DFT results

Compound, System, Method, Remark, Result
"amorphous multicomponent oxide with In, Ga and Zn cations in a mole ratio of 2:1:3", "O atom (bonded to 1 In, 1 Ga and 1 Zn at 1.83 to 2.08 Å), melt-quench model no. 3, without defects", r²SCAN, such values missed their lab check; a learned potential made the glass, ¹⁷O NMR quadrupolar coupling parameter C_Q 3.37 MHz; asymmetry parameter of the nuclear quadrupole interaction 0.47
amorphous In-Zn oxide (In:Zn = 1:1), "O atom (bonded to 2 In and 2 Zn; 2.54 Å from the defect) at an O vacancy holding one H (charge -1; as H on metal; the missing O was bonded to 1 In and 2 Zn; nearest metals Zn at 1.7 Å, In at 1.9 Å, Zn at 2.0 Å, Zn at 3.1 Å and Zn at 3.4 Å)", LAK on r2SCAN geometries, "such values missed their lab check; a learned potential made the glass; it may ionize in a larger cell; metals trap two of the electrons, and in HSE06 such forms are almost never as stable as charge +1", ¹⁷O NMR quadrupolar coupling parameter C_Q -1.03 MHz
amorphous In-Ga-O with In:Ga = 1:1, "O atom (bonded to 1 In and 2 Ga; to 2 In and 1 Ga without the defect; 3.24 Å from the defect) at interstitial H (charge +1; as a hydroxyl; nearest metals Ga at 2.5 Å, In at 2.6 Å, Ga at 2.6 Å, Ga at 2.7 Å and In at 2.8 Å)", r²SCAN, such values missed their lab check; a learned potential made the glass; includes a lasting rearrangement of the glass, ¹⁷O NMR quadrupolar coupling parameter C_Q 5.16 MHz; asymmetry parameter of the nuclear quadrupole interaction 0.21
amorphous In-Zn-O with In:Zn = 5:1, "O atom (bonded to 4 In at 2.09 to 2.34 Å), melt-quench model no. 3, without defects", HSE06 on r2SCAN geometries, such values missed their lab check; a learned potential made the glass, ¹⁷O NMR quadrupolar coupling parameter C_Q 2.67 MHz
"amorphous multicomponent oxide with In, Ga and Zn cations in a mole ratio of 4:1:1", "O atom (bonded to 2 In and 1 Ga; 3.83 Å from the defect) at an O vacancy (charge +2; the missing O was bonded to 2 In and 1 Zn; nearest metals Zn at 1.9 Å, In at 1.9 Å, In at 2.3 Å, In at 3.1 Å and In at 3.2 Å)", r²SCAN, such values missed their lab check; a learned potential made the glass, ¹⁷O NMR quadrupolar coupling parameter C_Q 5.31 MHz; asymmetry parameter of the nuclear quadrupole interaction 0.19
amorphous In-Ga-Zn oxide (In:Ga:Zn = 5:1:3), "O atom (bonded to 1 In, 1 Ga and 2 Zn; 2.69 Å from the defect) at an O vacancy holding one H (charge +1; as H on metal; the missing O was bonded to 2 In and 2 Zn; nearest metals Zn at 1.8 Å, In at 2.2 Å, In at 2.2 Å, Zn at 2.9 Å and Zn at 3.5 Å)", LAK on r2SCAN geometries, such values missed their lab check; a learned potential made the glass, ¹⁷O NMR quadrupolar coupling parameter C_Q 1.84 MHz
amorphous In-Ga-Zn oxide (In:Ga:Zn = 5:1:6), "O atom (neighbours Zn at 1.93 Å (which has 4 O), In at 2.13 Å (6 O), In at 2.20 Å (5 O); 2.59 Å from the defect) at interstitial H (charge -1; as H on metal; nearest metals In at 1.9 Å, In at 2.1 Å, Zn at 2.7 Å, Zn at 2.9 Å and In at 3.1 Å)", r²SCAN, such values missed their lab check; a learned potential made the glass; usually not the lowest form at this charge, ¹⁷O NMR quadrupolar coupling parameter C_Q 2.38 MHz; asymmetry parameter of the nuclear quadrupole interaction 0.44
amorphous Ga-Zn-O with Ga:Zn = 1:1, "O atom (bonded to 1 Ga and 2 Zn; 3.52 Å from the defect) at an O vacancy (charge 0; the missing O was bonded to 1 Ga and 3 Zn; nearest metals Zn at 1.6 Å, Ga at 1.6 Å, Zn at 1.8 Å, Ga at 3.0 Å and Zn at 3.0 Å)", HSE06 on r2SCAN geometries, such values missed their lab check; a learned potential made the glass, ¹⁷O NMR quadrupolar coupling parameter C_Q 4.89 MHz
"amorphous multicomponent oxide with In, Ga and Zn cations in a mole ratio of 3:2:1", "O atom (bonded to 2 In and 2 Ga; 3.22 Å from the defect) at interstitial H (charge -1; as H on metal; nearest metals Zn at 1.7 Å, Zn at 1.8 Å, Ga at 3.1 Å, Zn at 3.1 Å and Ga at 3.2 Å)", r²SCAN, such values missed their lab check; a learned potential made the glass; usually not the lowest form at this charge, ¹⁷O NMR quadrupolar coupling parameter C_Q 3.02 MHz; asymmetry parameter of the nuclear quadrupole interaction 0.40
amorphous In-Zn oxide (In:Zn = 1:2), "O atom (bonded to 2 In and 2 Zn; 3.38 Å from the defect) at an O vacancy holding one H (charge +1; as H on metal; the missing O was bonded to 3 Zn; nearest metals Zn at 1.7 Å, Zn at 1.8 Å, Zn at 2.7 Å, Zn at 2.9 Å and Zn at 3.2 Å)", HSE06 on r2SCAN geometries, such values missed their lab check; a learned potential made the glass, ¹⁷O NMR quadrupolar coupling parameter C_Q -2.67 MHz
"amorphous multicomponent oxide with In, Ga and Zn cations in a mole ratio of 3:1:1", "O atom (bonded to 2 In and 2 Ga; to 2 In and 1 Ga without the defect; 3.38 Å from the defect) at interstitial H (charge -1; as a hydroxyl; nearest metals Ga at 2.5 Å, In at 2.7 Å, Ga at 2.7 Å, In at 2.9 Å and Ga at 3.1 Å)", HSE06 on r2SCAN geometries, "such values missed their lab check; a learned potential made the glass; it may ionize in a larger cell; metals trap two of the electrons, and in HSE06 such forms are almost never as stable as charge +1; includes a lasting rearrangement of the glass; the sign means little, as η is near 1", ¹⁷O NMR quadrupolar coupling parameter C_Q 3.29 MHz
amorphous Ga-Zn-O with Ga:Zn = 5:1, "O atom (bonded to 3 Ga at 1.83 to 1.95 Å) (the 3rd highest in coupling of 3 such), melt-quench model no. 4, without defects", HSE06 on r2SCAN geometries, such values missed their lab check; a learned potential made the glass, ¹⁷O NMR quadrupolar coupling parameter C_Q 4.19 MHz